Compound, Symmetry, Case, Functional, Remark, Result
Sc4AlN5, Immm, -, GGA-PBEsol, doubtful: the gap is so narrow that the bands may be crossed or inverted, computed bandgap 0.14 eV
cadmium hafnate, #148, +0.8% biaxial strain in the (10-10) plane, HSE, -, computed bandgap 4.49 eV
CdZnSSe, #156, "-2.4% biaxial strain in the (0001) plane, other dimensions held", Stillinger-Weber (force field), -, strain energy 13.78 meV per atom; average in-plane stress (tensile positive) -3.973 GPa
Ru₂IrSi₃, #123, -, HSE, -, density of states N(E) averaged over approximately E_F ± 0.2 eV 0.312 states/eV per atom
ScInZnSe₃, #63, +1% biaxial strain in the (010) plane, HSE, -, computed bandgap 1.87 eV
MgPbSe₂, #164, -, GGA-PBEsol, doubtful, average electronic part of the relative permittivity 11.73; polarization-averaged long-wavelength refractive index 3.424
Rh₂In₂Sn, #164, -, GGA-PBEsol, -, E_form -0.43 eV atom⁻¹
SnGeSeTe, #160, -3% biaxial strain in the (0001) plane, GGA-PBEsol, -, atomic volume 25.7 Å³/atom
LiZrSe₂, #164, +0.75% uniaxial strain along [0001], r²SCAN, -, density of states N(E) averaged over approximately E_F ± 0.2 eV 0.405 states/eV per atom; mean Fermi velocity ⟨v_F⟩ 5.164 10⁵ m/s; strain energy 0.306 meV per atom; axial stress under uniaxial loading (tensile positive) 0.639 GPa
ZrPt2Cu, I4/mmm, on the lattice of TiPt2Cu, r²SCAN+SOC, -, density of states N(E) averaged over approximately E_F ± 0.2 eV 0.343 states/eV per atom; mean Fermi velocity ⟨v_F⟩ 6.053 10⁵ m/s
NbVF₆, #139, -, LDA+U, -, magnetization M 0.00 μB/atom
Li₄RaSb₂, #166, -, HSEsol, -, atomic volume 24.9 Å³/atom